First-principles data

PET-OMat-S (machine-learned potential) predicts that V_Al⁰ (site 3 of 3) in monoclinic Ga₄Al₃Sb₇ [Cm, monoclinic] (42-atom cell, μi = μi(pure element)) has a defect formation energy of 2.20 eV.